At the DFT (LDA) level, Pb2TeBr2 (space group R-3m, No. 166) shows a formation energy of -0.82 eV/atom.
According to MACE-MPA-0 (machine-learned potential), Y4BiAsO4 (space group Cmmm, No. 65) has a formation energy of -2.75 eV/atom.
At the DFT-PBEsol level, BaSrPd2P2 (space group P-3m1) shows a formation energy of -1.01 eV/atom.
At the DFT-r2SCAN level, Cs3KRb2Au3I3 (space group Cm, No. 8) shows a formation energy of -1.06 eV/atom.
According to DFT-PBEsol, ordered BeCd0.5Zn0.5Te2 (space group I-4, No. 82) has a formation energy of -0.35 eV/atom.
At the DFT-PBEsol level, SrLa2ZnO5 (space group I4/mcm) shows a formation energy of -2.85 eV/atom.
According to SG4, Mg3Ag2In (space group P4/mmm, No. 123) has a formation energy of -0.19 eV/atom.
According to PET-OMAD-S (machine-learned potential), Cd3MgSTe3 (space group R3m) has a formation energy of -0.52 eV/atom.
At the DFT-PBEsol level, PbZn3S2Te2 (space group R3m, No. 160) shows a formation energy of -0.44 eV/atom.
At the DFT-PBEsol level, Zr2Zn2GaSn (space group P-6m2) shows a formation energy of -0.42 eV/atom.
According to PET-OMAD-S (machine-learned potential), Cu2HgTiTe4 (space group I-42m) has a formation energy of -0.18 eV/atom.
At the RPA@r2SCAN level, beta-tellurium trioxide shows a formation energy of -0.97 eV/atom. Experimentally, it has a formation enthalpy of -348 kJ/mol (298 K).
At the revTPSS level, MgScZr (space group P3m1, No. 156) shows a formation energy of 0.02 eV/atom.
At the DFT-r2SCAN level, KTiF5 (space group Immm, No. 71) shows a formation energy of -3.56 eV/atom.
According to OFR2, AgLaZnIn2 (space group I-4m2, No. 119) has a formation energy of -0.39 eV/atom.
At the DFT-r2SCAN level, CoPdAs (space group F-43m) (remark: doubtful: a missing or small moment may come from starting with too little spin, or none) shows a formation energy of -0.06 eV/atom.
At the vdW-DF-C09 level, AgIr2CuAl4 (space group P4mm, No. 99) (remark: doubtful: it includes the strain energy of another functional's geometry) shows a formation energy of -0.50 eV/atom.
According to PET-OMat-S (machine-learned potential), YCo2P2 (space group I4/mmm) has a formation energy of -1.04 eV/atom.
At the r2SCAN+D3(BJ)-ATM+SOC level, Cr3Si-type Nb3Si shows a formation energy of -0.43 eV/atom.
According to DFT-PBEsol, ZrWC (space group P-62m, No. 189) has a formation energy of 0.03 eV/atom.
According to DFT-PBEsol, Ga7P2As3Sb2 (space group R3m, No. 160) has a formation energy of -0.24 eV/atom.
According to BEEF-vdW, MgRuCuSn (space group F-43m, No. 216) has a formation energy of -0.06 eV/atom.
According to DFT (LDA), SrIn2H2 (space group P-3m1, No. 164) has a formation energy of -0.42 eV/atom.
According to DFT-HSE06, HgZn2SSe2 (space group P3m1) has a formation energy of -0.65 eV/atom.